First-principles data

Formula	Symmetry	System	Functional	Remark	Calculated Eg [eV]	experimental value
tetragonal ZnGeP2 (ZGP)	P-4m2, No. 115	-	r²SCAN	-	0.45	ZnGeP2 (I-42d): band gap = 2.2 eV
Zr2GaSb3	P-4m2	+2.4% shear strain between [100] and [001]	HISS+SOC	-	0.00	-
KBrF2	P63/mmc	on the lattice of RbBrF2	HSE06	-	4.49	-
orthorhombic Au3Ag4	Immm, No. 71	uniaxial strain ε = +3.6% along [010]	HSE06	-	0.00	-
rhombohedral RuPt4	R-3m, No. 166	-	LDA	-	0.00	-
orthorhombic Ti2PtSi2	Immm, No. 71	-	HSE06	-	0.00	-
cubic Gd3ScS	Pm-3m, No. 221	-	HSE06	-	0.00	-
trigonal Li2SnF6 (lithium hexafluorostannate)	P-31m, No. 162	-	mBJ+SOC	-	8.32	-
BaAu2P2	P21/m	-	HSE06	-	0.00	-
Mo4GaC2As	P-6m2	on the lattice of V4GaC2As	r²SCAN	-	0.00	-
rhombohedral Ti2Ru3P2	R3m, No. 160	-	r²SCAN0+SOC	-	1.86	-
hexagonal TiNi2Si	P63/mmc, No. 194	-	HISS	-	0.00	-
CoNi3Ga4Ge4	I-42m	-1.2% uniaxial strain along [110]	HSE06	-	0.00	-
orthorhombic ScTlTe3	Cmc21, No. 36	in the unit cell of ScInTe3	optB88-vdW	-	0.00	-
tetragonal NbZn2Ag	P4/mmm, No. 123	-	HSE06	-	0.00	-
Hg5Se2Te3	R3m	on the lattice of Cd5Se2Te3	HISS	-	0.00	-
monoclinic CuGe2Sb3	Cm, No. 8	-	LDA	-	0.00	-
kesterite Ag2ZnSiSe4	-	-	r²SCANh	-	2.04	-
trigonal RbHgInBr6	P312, No. 149	in the unit cell of CsHgInBr6	HSE06	doubtful: a control may not isolate what it is meant to, or may not be quite as described	3.29	-
trigonal In3Al3P2As4	P3m1, No. 156	-	HSE06	-	1.33	-
monoclinic AlGaPBi	Cc, No. 9	-	LC-ωPBE	-	5.42	-
rhombohedral In4GaAs2Bi3	R3m, No. 160	-	r²SCAN	-	0.00	-
trigonal Tl2ZrF6	P-3m1, No. 164	external pressure of 7.5 GPa	GLLB-SC	-	7.20	-
β-gallium(II) sulfide	-	shear strain of +1.2% between the [1-100] and [0001] directions	HSE06+D3	-	2.55	unstrained GaS (P63/mmc): band gap = 2.5 eV
hexagonal NbTe2 (niobium ditelluride)	P63/mmc, No. 194	-	optB86b-vdW	-	0.00	NbTe2 (phase not stated): band gap = 0 eV (metallic, no gap)
orthorhombic AlNbO4 (aluminium niobate)	Cmmm, No. 65	under biaxial strain of -1% in the (100) plane	TM	-	1.39	-
trigonal In2GaN2As	P3m1, No. 156	-	MS-B86bl	-	0.00	-
monoclinic HfTaPdSi2	Cm, No. 8	-	LDA	-	0.00	-
monoclinic BaCuBSe3	C2/m, No. 12	external pressure of 6 GPa	r²SCAN	-	0.72	-
SrNiRuGe2	I-4m2	-	PBEsol	-	0.00	-
Na2TlNbO4	I-42m	-1% biaxial strain in the (001) plane	HSE06	-	4.52	-
trigonal Li3ScAs2	P-3m1, No. 164	in the unit cell of Li3YAs2	HSE06	-	0.49	-